Simulation summary

## AuCuTaZn (F-43m, cubic), on the lattice of HfAuCuZn
r²SCAN results
avg. NN distance rNN: 2.750 Å
average distance from the Ta site to its 8 nearest neighbors: 2.750 Å

## gamma-P3N5 (Imm2), -3% uniaxial strain along [100], other dimensions held
r²SCAN results
avg. NN distance rNN: 1.657 Å
shortest center-to-vertex distance in the N coordination polyhedron: 1.555 Å
longest N bond length in the first coordination shell: 1.715 Å